r2SCAN predicts that the (121) surface of MgAu2O4 in I41 (remark: may be polar) has a surface energy of 1.3 J/m^2.
PBEsol predicts that the (113) surface of CaIn5Pb2 in P4/mmm has a surface energy of 0.5 J/m^2.